Computed values

We ran PBEsol on HSE06 geometries on a Fe(Si) center in sinoite (Si2N2O) (charge -1, spin 5/2, about C1 symmetry, nucleus: N with 2 Si at 1.67 to 1.68 Å and 1 Fe at 1.90 Å, 1.9 Å from the atom with the most spin) and found that its ¹⁴N Fermi contact hyperfine constant is 4.65 MHz, its ¹⁴N anisotropic hyperfine constant b (A∥ = a + 2b) is 0.77 MHz, its ¹⁴N nuclear quadrupole coupling constant is -1.13 MHz and its integrated spin magnetization in the atom's Voronoi volume is 0.199 electrons.
We ran LC-ωPBE-D3(BJ)/SMD//B3LYP-D4 on the In-N hydrolysis step in acidic wet etching of InN (modeled by the InCl2(H2O)-NH2 cluster) with aqueous H3O⁺ (reactants plus 3 explicit H2O, etchant conc. 1 M, hydrolysis route) (remark: this method missed its lab check; includes the metal's uptake of water; the metal may hold too few waters) and found that its free energy of the pre-reaction complex with respect to the isolated reactants at 25 °C is -30.1 kJ/mol, its Gibbs energy of the transition state relative to the separated reactants (In-N breaks and H transfer, 25 °C) is 33.4 kJ/mol and its relative free energy of the product complex (PC) at 25 °C, with the sum of the isolated reactants set to zero is -8.1 kJ/mol.
When the elementary step SiI2N(C(CH3)(NCH3))(CH3)* → SiI2* + Me-amd* on the silicon-terminated (111) surface of NiSi2 (Me-amd: N,N'-dimethylacetamidinate) is calculated with r2SCAN+rVV10//rev-vdW-DF2 (remark: the same calculation in rev-vdW-DF2 missed its lab check; a reactant or product has no intact minimum), the energy barrier for the surface reaction from the adsorbed initial state is 0.78 eV.
We ran r2SCAN-D4//PBE0-D3(BJ) on the gas-phase reaction Hacac → CH3CCC(CH3)O + H2O (Hacac: acetylacetone (enol)) (remark: the same calculation in ωB97M-V missed its lab check on main-group barriers) and found that its activation enthalpy at 298 K (one step) is 370.3 kJ/mol.
We ran PBE0-D3(BJ) on gaseous Si(SiMe3)Cl3 and found that its dipole moment μ is 3.16 D, its E(HOMO) is -7.87 eV, its calculated HOMO-LUMO energy gap is 7.48 eV, its ZPVE is 308.0 kJ/mol, its entropy at 298 K and standard pressure is 474 J/(mol K) and its harmonic IR peak position of the most intense band is 869 cm⁻¹.
When the gas-phase ligand-exchange TS for SiCl4 + SiH2I2 → SiCl3I + SiH2ClI (on the singlet potential energy surface) is calculated with ωB97X-D3(BJ), the length of the developing silicon–chlorine bond is 2.37 angstrom and the MBO of the forming Si–Cl bond is 0.64.
We ran DD-PBE0 on r2SCAN geometries on one additional Mo atom in an H-free amorphous SiOC network with 9% C (charge q = +2, EF − E_VBM = Eg/2, mean of the per-cell minimum-energy sites) (remark: not checked against measurements; the glass is a bond-switching model) and found that its incorporation energy relative to an isolated Mo atom is -0.93 eV.
When a free-standing 1.03 nm diameter [100] nanowire of Al (Fm-3m) (21 atoms per repeat) is calculated with PBEsol on rescaled r2SCAN geometries (remark: not checked against measurements), the energy ΔE above the bulk crystalline phase (T = 0 K) is 0.500 eV per atom and the (E − E_bulk)/A at 0 K (A the nominal surface area) is 1.28 J/m².
We ran scalar-relativistic LDA on an isolated pair of neutral As and Ag atoms (lowest electronic state found, spin-unrestricted) (remark: unlike r2SCAN's) and found that its net number of unpaired electrons at 0.3 Å is 2.
When the gas-phase reaction Ru(cyclo[CHCHCHCHN])(EtCp) + SiH(NH2)3 → RuH(cyclo[CHCHCHCHN]) + Si(NH2)3(cyclo[C(CH2CH3)CHCHCHCH]) (second reactant: a molecular model of a hydride on nitride; surface modeled: silicon nitride) is calculated with transition-state theory with Eckart tunneling on PW6B95-D3(BJ)//ωB97X-D3(BJ) (remark: not checked against measurements; in ωB97M-V at 300 °C it's limited by the products' separation, so only an upper bound; another of the model's groups binds in the highest saddle, which may lie too low), the log10 of the high-pressure-limit rate constant (cm³ molecule⁻¹ s⁻¹) at 100 °C is -58.3, the log10 of the high-pressure-limit rate constant (cm³ molecule⁻¹ s⁻¹) at 200 °C is -47.7, the log10 of the high-pressure-limit rate constant (cm³ molecule⁻¹ s⁻¹) at 300 °C is -40.7 and the log10 of the high-pressure-limit rate constant (cm³ molecule⁻¹ s⁻¹) at 400 °C is -35.8.
When the reaction Al(N(CH3)2)(Cp)* → Al(Cp)* + N(CH3)2* on Al-terminated θ-CuAl2(001) is calculated with harmonic transition-state theory on RPBE//rev-vdW-DF2, the log10 of the forward rate coefficient in s⁻¹ at 200 °C is 6.3, the log10 of the forward rate coefficient in s⁻¹ at 300 °C is 7.6, the log10 of the forward rate coefficient in s⁻¹ at 400 °C is 8.5 and the log10 of the backward rate constant in site⁻¹ s⁻¹ at 300 °C and unit coverages is 8.7.
When one Ag atom on free-standing pristine monolayer h-BN, at 4% biaxial tension (relaxed adsorption geometry) is calculated with r2SCAN+rVV10, the Ag Bader charge is 0.01 e, the Ag magnetic moment (Hirshfeld) is 0.83 Bohr magnetons, the spin moment of the whole cell (N↑ − N↓) is 1 Bohr magnetons and the nearest-neighbour Ag–B distance is 2.63 angstrom.
We ran CCSD(T)//ωB97X-D3(BJ) on the gas-phase reaction Al(CH3CH(CH3)O)(CH3)2 + SiH3NHSiH3 → Al(CH3CH(CH3)O)(N(SiH3)2)(CH3) + CH4 (second reactant: a molecular model of an imide bridge; surface modeled: silicon nitride) (remark: not checked against measurements) and found that its ΔrH(298 K) is -113.2 kJ/mol.
When S on O's site near the interface of amorphous Al2O3 on monolayer MoS2 (1.0 Å into the amorphous Al2O3 from interface 1, at a site bonded to 3 Al) is calculated with TASK (remark: one site in one model; shallow levels aren't counted; includes a wider rearrangement of the stack), the stable charge state with the Fermi level at the VBM of monolayer MoS2 is 2 e and the stable charge state with the Fermi level at the conduction band minimum of monolayer MoS2 is 0.00 e.
We ran PBEsol (partly with r2SCAN force constants) + T-matrix and Boltzmann transport on a Ge(Al) center in zinc-blende AlSb (N_defect = 1e20 cm^-3, charge state +1, free-carrier scattering omitted) (remark: the same calculation in r2SCAN missed its lab check on dopants that give free carriers; the defect's scattering is probably a little low) and found that its mode-averaged phonon-defect scattering rate at 0.5 THz with only the interatomic force constants (IFCs) perturbed is 0.0045 ns⁻¹, its mode-averaged phonon-defect scattering rate at 1 THz with only the interatomic force constants (IFCs) perturbed is 0.14 ns⁻¹, its mode-averaged phonon-defect scattering rate at 1.5 THz with only the interatomic force constants (IFCs) perturbed is 5.2 ns⁻¹, its mode-averaged phonon-defect scattering rate at 2 THz with only the interatomic force constants (IFCs) perturbed is 17 ns⁻¹ and its mode-averaged phonon-defect scattering rate at 3 THz with only the interatomic force constants (IFCs) perturbed is 5.1 ns⁻¹.
We ran ωB97M-V/SMD//B3LYP-D4 on the aqueous cleavage of the Si-N bond of Si(NH2)2-NH in the ring Si(NH2)2NH(SiH2NH) (a cluster model of silicon nitride) by HF (3 further explicit waters, etchant at 1 mol/L, associative path) (remark: this method missed its lab check; probably overstates the barrier, as another protonated group would leave first; ωB97M-V's Si-N barriers are far below those from measured etch rates) and found that its gas-phase electronic contribution to ΔG‡ at 25 °C is -50.4 kJ/mol, its implicit solvation term in ΔG‡ (25 °C) is 81.0 kJ/mol, its ZPE contribution to ΔG‡ at 25 °C is -12.3 kJ/mol, its thermal enthalpy part of the Gibbs energy barrier at 25 °C is -1.8 kJ/mol and its entropic component of the activation free energy (−TΔS, 25 °C) is 4.3 kJ/mol.
When the ligand transfer F* + HCl → Cl* + HF, which hands Cl to a top Sc atom (originally bonded to 5 F) on ScF3(100) at its fivefold site (surface unit cell of 1.62 nm²) is calculated with RPBE//r2SCAN+rVV10 (remark: r2SCAN+rVV10 missed its lab check on barriers; a barrierless path may exist; a higher saddle may lie on the way; a lower path may exist; the saddle covers only a later part of the step; the saddle may be that of another motion), the activation barrier from the start of the path is 0.73 eV, the TS energy relative to separated reactants is 0.38 eV and the overall activation barrier including product desorption (maximum energy increase from any state to a subsequent one) is 0.73 eV.
When the reaction Co(CO)3(NO)(g) + 6 SiH2Cl2(g) → CoSi2(s) + 4 SiHCl3(g) + 3 CO(g) + 4 H2(g) + NO(g) is calculated with RPBE//rev-vdW-DF2 (remark: this method missed its lab check, putting depositions too far uphill), the E_elec(products) − E_elec(reactants) is 2.25 eV, the reaction free energy ΔG(T = 200 °C, pi = 1 bar for each gas) is -0.75 eV, the reaction free energy ΔG(T = 300 °C, pi = 1 bar for each gas) is -1.30 eV and the reaction free energy ΔG(T = 400 °C, pi = 1 bar for each gas) is -1.86 eV.
When the Ge(C)-V(C) associate in cubic C (No. 227) (charge -2, atom: Ge with 6 C at 2.00 Å, part of the defect) is calculated with r2SCAN ΔSCF (remark: such values missed their lab check), the Ge 2p binding energy minus that of germanium substituting for carbon in charge state 0 is -2.62 eV, the Ge 2p BE shift due to initial-state effects, relative to the Ge-on-C defect at q = 0 is -2.79 eV and the final-state contribution to the Ge 2p core-level shift relative to Ge on the C site in charge state 0 is 0.17 eV.
When Bi on C's site in 3C-SiC (F-43m) (charge +1, no free-carrier scattering, 1e20 defects/cm³) is calculated with r2SCAN + T-matrix and Boltzmann transport (remark: this method missed its lab check on dopants that give free carriers; the defect's scattering is probably a little low), the lattice thermal conductivity κL at room temperature including only the force-constant perturbation of the defect is 304 W/(m·K).
When gaseous InMe2(NHMe) (name: dimethyl(methylamido)indium) is calculated with ωB97M-V//ωB97X-D3(BJ), the root-mean-square orbital radius r_rms of the excess electron (relaxed anion) is 2.4 angstrom.
We ran optB88-vdW//rev-vdW-DF2 on the decomposition of adsorbed CH2CHC to adsorbed CHCHC and adsorbed H on silicon-terminated HfSi(210) (indexed with b < c < a) (remark: not checked against measurements) and found that its reaction energy at infinite separation of the adsorbed species is 0.23 eV.
When the reaction O-H* + HfCpCl3 → O-Hf(C5H5)Cl2* + HCl (HfCpCl3 = trichloro(cyclopentadienyl)hafnium) at a full inhibitor layer of bis(dimethylamino)dimethylsilane (bound by SiMe2(NMe2)2 + H* → SiC4H12N* + C2H7N; 2.1 per nm²), less one molecule per cell, on amorphous SiO2 with 4.1 OH/nm² (supercell area 1.45 nm², p_gas = 10 Pa) is calculated with transition-state theory on ωB97M-V//r2SCAN+rVV10 (remark: not checked against measurements; one patch of a glass that a learned potential made; the reference layer relaxed to a lower form; the slab has a lower form; with estimated vibrations), the log10 of the net rate per site in s⁻¹ at 150 °C, ignoring competing reactions is 0.7, the log10 of the net rate per site in s⁻¹ at 250 °C, ignoring competing reactions is 0.3 and the log10 of the net rate per site in s⁻¹ at 350 °C, ignoring competing reactions is 0.1.
When the reaction H2 → H* + H* on W(110)-(2×1)-O (0.5 ML, threefold hollow sites) (1.13 nm² surface unit cell) is calculated with r2SCAN+rVV10 (remark: not checked against measurements), the energy of the adsorbed products relative to the separated reactants is -1.09 eV.
When trimethylaluminium adsorbed on a full inhibitor layer of (dimethylamino)trimethylsilane (bound by SiMe3(NMe2) + H* → SiC3H9* + C2H7N; 2.7 per nm²) on amorphous Al2O3 with 7.2 OH/nm² (1.11 nm² surface unit cell) is calculated with rev-vdW-DF2//r2SCAN+rVV10 (remark: not checked against measurements; one patch of a glass that a learned potential made; the slab has a lower form), the ΔE_ads for the molecularly adsorbed state (negative = stable) is -0.65 eV.
We ran optB86b-vdW on r2SCAN geometries on a v(N)^{0} center in hexagonal VN (No. 187) (rich limits from the elemental reference phases or the onset of spontaneous vacancy formation, neglecting secondary compound phases) (remark: not checked against measurements) and found that its formation energy under V-rich conditions is 1.16 eV and its formation energy under N-rich conditions is 3.90 eV.
We ran vdW-DF2 on B2H6 adsorbed on bare Pt(111) (coverage 0.94 per nm², reacted: split into B2H3 (on Pt) and 3 × H (on Pt), 4 B-H bonds opened) and found that its shortest B(adsorbate)-Pt(surface) bond length is 2.12 angstrom.
When SiOC(CF3)(CHC(CF3)(O))* → hfac* + Si* on the Rh(211) surface (hfac: hexafluoroacetylacetonate) is calculated with harmonic transition-state theory on RPBE//rev-vdW-DF2 (remark: the barrier may be too low, as DFT didn't follow the whole path), the log10 of the forward rate coefficient in s⁻¹ at 200 °C is -2.8, the log10 of the forward rate coefficient in s⁻¹ at 300 °C is -0.2, the log10 of the forward rate coefficient in s⁻¹ at 400 °C is 1.7 and the log10 of the backward rate constant in site⁻¹ s⁻¹ at 300 °C and unit coverages is 4.8.
When C on O's site next to a vacancy of O in HfZrO4 (Pc) (polar orthorhombic phase, Hf and Zr in alternate (001) planes, charge 0, on the O site with 2 Zr at 2.03 to 2.16 Å and 1 Hf at 2.13 Å and the O site with 2 Zr at 2.04 to 2.16 Å and 1 Hf at 2.13 Å, atom: Zr with 1 C at 2.11 Å and 5 O at 2.12 to 2.22 Å, 2.1 Å from the defect) is calculated with PBEsol ΔSCF on r2SCAN geometries (remark: such values missed their lab check, which had only other elements), the ΔEB(Zr 3d) relative to the perfect crystal is -0.89 eV.
When gaseous RuF(NH2) (name: amidofluororuthenium) is calculated with ωB97M-V//ωB97X-D3(BJ) (remark: spin-contaminated), the cation relaxation energy (E_relaxed − E_neutral geometry) is -0.24 eV.
When an O atom (bonded to 1 In, 1 Ga and 1 Zn; 1.65 Å from the defect) at interstitial H (charge -1; as a hydroxyl; nearest metals Ga at 2.4 Å, Zn at 2.4 Å, Zn at 2.6 Å, Zn at 2.7 Å and Zn at 2.9 Å) in amorphous phase of In-Ga-Zn-O with 2:1:2 cation stoichiometry is calculated with LAK on r2SCAN geometries (remark: such values missed their lab check; a learned potential made the glass; metals trap two of the electrons, and in HSE06 such forms are almost never as stable as charge +1; includes a lasting rearrangement of the glass), the electric quadrupole coupling constant C_Q of the O-17 nucleus is 4.20 MHz.
When tetragonal P42/nmc HfO2 with Sc substituting 6.25% of the cation sites and charge-compensating vacancies on 1.56% of the O sites (Hf30Sc2O63 SQS supercell, one configuration, matched to the polar phase's (001) plane at -3% biaxial strain, own lowest-energy orientation) is calculated with r2SCAN+rVV10, the crystallographic density is 10.443 g/cm^3 and the effective polar-mode frequency is 201 cm⁻¹.